First-principles data

(011) twin boundary containing interstitial B atoms in TiSi2 (Strukturbericht C54), 0.88 solutes/nm², a < b < c setting / RPBE (remark: not checked against measurements) / segregation energy from the same sort of site in bulk TiSi2 (negative if bound) (most stable site): -0.10 eV